Q: What does DFT (r2SCAN) give for YMn2Pd9 (P4/mmm)?
A: The largest atomic magnetic moment is 4.19 μB, the μ$_{0M}$ is 0.00 T, the magnitude of the spin polarisation P at the Fermi energy is 0.00 % and the FM stabilisation energy against the most favourable competing order is -8 meV per magnetic atom.

Task: estimate the DFT (r2SCAN) result for a cubic Li$_2$PtGa(110) slab (#216).
Answer: vacuum work function 3.8 eV

Q: What does hybrid DFT (HSE06) give for monoclinic Li$_2$CaI$_4$ (#12)?
A: The calculated smallest valence-to-conduction band separation at the same k-point is 5.10 eV.

Task: estimate the DFT (r2SCAN) result for orthorhombic V$_3$GaN (#63) (ISPIN = 1).
Answer: shear modulus 87.6 GPa and E 230 GPa

Task: estimate the r2SCAN+rVV10 result for rhombohedral Cd$_3$Ga$_2$Se$_6$ (#146).
Answer: bulk modulus 38 GPa

Q: What does DFT (r2SCAN) give for hexagonal KSi$_2$O$_3$N (#182)?
A: The formation energy per atom is -2.4 eV per atom.

Task: estimate the DFT (r2SCAN) result for orthorhombic FeNiSi (#62).
Answer: magnetic moment per atom 0.0 Bohr magnetons per atom

Task: estimate the r2SCAN+U result for GaVO3 (P63/mmc).
Answer: volume per atom 10 Å³ per atom

Task: estimate the DFT (r2SCAN) result for tetragonal MnFePd$_6$ (#123).
Answer: shear modulus 66 GPa and E 177 GPa

Q: What does DFT (r2SCAN) give for Zr9Ni11 (I4/m)?
A: The ρ is 7.68 g/cm^3, the E$_{hull}$ (compound itself excluded from the hull) is 89 meV atom⁻¹, the cohesion energy is 5.48 eV per atom and the DOS at the Fermi level is 0.58 per eV per atom.

Q: What does DFT (r2SCAN) give for wurtzite CdTe (#186)?
A: The bulk modulus is 40 GPa.
Experiment gives CdTe (zincblende, F-43m) a bulk modulus of 42 GPa.

Task: estimate the AFQMC on cohesion (against r2SCAN) result for KPN2 (I-42d).
Answer: auxiliary-field quantum Monte Carlo correction to the cohesive energy 0.02 eV per atom